Q: What does PET-MAD-S 1.6 (machine-learned potential) give for tetragonal LiPdSr2 (space group P4/mmm, tetragonal)?
A: The bulk modulus is 23 GPa.

Task: estimate the SevenNet-0 (machine-learned potential) result for monoclinic BiNbO6Pb2 (space group C2/m, monoclinic).
Answer: shear modulus (Hill average) 35.52 GPa, Young's modulus (Hill average) 96.69 GPa, Poisson's ratio (Hill average) 0.361, longitudinal speed of sound in a polycrystal 4.344 km/s, transverse speed of sound in a polycrystal 2.027 km/s and elastic Debye temperature 271.9 K

Q: What does PET-OMat-S (machine-learned potential) give for Fe2CoNi5 (space group Pmmm) (-2.4% uniaxial strain along [001])?
A: The volume is 10.9 Å³/atom.

Task: estimate the DFT-HSE06 result for trigonal AlGeSb (space group P-3m1, trigonal) (using the GaGeSb cell parameters).
Answer: density of states within about 0.2 eV of the Fermi level 0.042 states/eV per atom

Q: What does HSE06+D3 give for trigonal ordered Ga0.75Al0.25Se0.625S0.375 (space group P3m1, trigonal)?
A: The volume is 23.9 Å³/atom.

Q: What does SevenNet-0 (machine-learned potential) give for BaCu2Ga5 (space group Immm)?
A: The bulk modulus is 60 GPa.

Task: estimate the MS2 result for tetragonal Ag7Cu (space group P4/mmm, tetragonal) (+2% (110) biaxial strain).
Answer: theoretical band gap 0.00 eV

Task: estimate the HSE06+D3 result for monoclinic C5H5FIN (space group P2_1/m, monoclinic).
Answer: theoretical band gap 3.05 eV